First-principles data

crystal, space group, system, method, remark, result
La-Au-Zn-In compound LaAu₂ZnIn, P4/nmm, -, DFT-PBEsol, -, formation energy -0.54 eV per atom
La2Ir3CuGa4, P-4m2, -1% biaxial strain in the (110) plane, DFT (r2SCAN), -, "density of states within about 0.2 eV of the Fermi level 0.677 states/eV per atom; mean in-plane stress, positive in tension -0.472 GPa"
thallium iron selenide TlFeSe₂, C2/m, "ε_[010] = -3%, uniaxial", DFT-PBEsol, not the ground state; doubtful, "density of states within about 0.2 eV of the Fermi level 0.665 states/eV per atom; energy relative to the unstrained cell 6.749 meV/atom; uniaxial stress, positive in tension -3.071 GPa"
Mg₂Pb₅S₅Se₂, Cm, "uniaxial ε_[010] = -3%, ε⊥ = 0", GW (G0W0 from PBEsol), -, calculated smallest direct gap 0.980 eV
gold fluoride AuF₃, C2/m, -, r2SCAN+D3(BJ), -, mean distance from the Au site to its 6 nearest neighbours 2.271 Å
tungsten molybdenum selenide WMoSe₄, Cmm2, -, SCAN+rVV10, -, volume 21.0 Å³ per atom
C₈H₁₂P₄, P1̄, -, rVV10, doubtful, hole mass (harmonic mean over directions) 1.253 m_e
Ba₂AlGaSn₂H₂, P3m1, -, DSH, -, calculated band gap 0.87 eV
silver gold antimonide Ag₂AuSb₄, C2/m, +1% (001) biaxial strain, DFT (r2SCAN), -, longest distance from Au to its first shell of neighbours 2.928 Å; strain normal to the (001) plane -1.928 %
Ti-Ni-Al compound Ti₆NiAl, Pm3̄, -1% (001) biaxial strain, r2SCAN+rVV10, -, calculated band gap 0.00 eV
nickel molybdenum fluoride NiMoF₆, R3̄, -, DFT-PBEsol, without LO-TO splitting, highest zone-center phonon frequency 561 cm⁻¹
ScHSSe, Cmc21, "+3% biaxial strain in the (010) plane, other dimensions held", r2SCAN+rVV10, doubtful, hole mass (harmonic mean over directions) 0.568 m_e
barium hafnium tantalum oxide Ba₂HfTaO₆, P4/mmm, +2% (110) biaxial strain, BEEF-vdW, -, volume 14.9 Å³ per atom
Fe-Co-Pt-Ni compound Fe₄Co₂PtNi₃, Amm2, at a pressure of 6 GPa, PET-OMat-S (machine-learned potential), -, volume 10.7 Å³ per atom
vanadium hafnium tantalum sulfide VHfTaS₆, R3, -, r2SCAN+D3(BJ), -, density of states within about 0.4 eV of the Fermi level 0.360 states/eV per atom; spin polarisation near the Fermi level 94.59 %; largest spin moment on one atom 1.757 μB
YTaBi2O8, Imm2, -, SevenNet-0 (machine-learned potential), -, elastic Debye temperature 354.0 K